Computed values

Ca4Cu8PbGeAs6 [I-42m] | r2SCAN+SOC | density of states N(E) averaged over approximately EF ± 0.4 eV: 0.264 states/eV per atom
orthorhombic CuRhNi₂Al₂ [Amm2, no. 38] | GGA-PBEsol | volume per atom: 12 Å³ per atom
tetragonal gadolinium oxychloride [P4/nmm, no. 129], -3% strain applied along the [001] axis | SevenNet-0 (machine-learned potential) | ΔE vs. the undeformed cell: 1.561 meV/atom | uniaxial tensile stress (negative in compression): -0.968 GPa
monoclinic MnCrB₈ [P2/m, no. 10] | GGA-PBEsol | density of states N(E) averaged over approximately EF ± 0.2 eV: 0.225 states/eV per atom | spin polarisation in the vicinity of the Fermi level: 40.13 % | modulus of rigidity (Hill average): 261.0 GPa | E_VRH: 599.3 GPa | maximum spin magnetic moment on a single atom: 0.524 μB | Poisson's ratio νH in the Hill approximation: 0.148
orthorhombic Sn₂Ge₃Se₂Te₃ [Imm2, no. 44], -1.5% strain applied along the [001] axis | r²SCAN | volume per atom: 28 Å³ per atom
Hf3Zr3VBi2 [P-62m] | DFT-LDA | theoretical Eg: 0.0 eV
tetragonal CrFe₅Al₂ [I4/mmm, no. 139], +1.2% strain applied along the [001] axis | GGA-PBEsol | ΔE vs. the undeformed cell: 0.819 meV/atom | uniaxial tensile stress (negative in compression): 1.949 GPa
tetragonal Cs₅CoSeO₂ [P4/mmm, no. 123] | MACE-MPA-0 (machine-learned potential) (remark: without LO-TO splitting) | highest optical phonon frequency at Γ: 648 1/cm
orthorhombic La₂YBiTe₂ [Imm2, no. 44], +2.4% strain applied along the [001] axis | PET-OMat-S (machine-learned potential) | ΔE vs. the undeformed cell: 2.385 meV/atom | uniaxial tensile stress (negative in compression): 1.015 GPa
orthorhombic LaGaPBi [C222₁, no. 20] | r²SCAN | formation energy: -0.8 eV atom⁻¹
orthorhombic Co₂AgNi₂Al₅ [Amm2, no. 38] | PET-OMat-S (machine-learned potential) | formation energy: -0.5 eV atom⁻¹
orthorhombic Sr₂In₂Bi [Cmmm, no. 65] | GGA-PBEsol | theoretical Eg: 0.0 eV
Cu2HgGeSe3Te [Cm] | SCAN+rVV10 (remark: doubtful: it includes the strain energy of another functional's geometry) | formation energy: -0.2 eV atom⁻¹
HfAlGe [Cmcm] | PET-OMat-S (machine-learned potential) | lowest zone-center optical phonon frequency (negative if imaginary): 82.83 1/cm
tetragonal RuCuZn₂ [P4/mmm, no. 123] | rMS-RPBEl (remark: doubtful: it includes the strain energy of another functional's geometry) | total energy with respect to the Fm-3m-ordered phase: 4.033 meV/atom
tetragonal Hf₂Ti₂MoIr₃ [I-4m2, no. 119], biaxially strained by +1% in the (001) plane | HSE (remark: doubtful: the average over energy may be far from the value at the Fermi level itself, and can even change the other way) | density of states N(E) averaged over approximately EF ± 0.2 eV: 0.314 states/eV per atom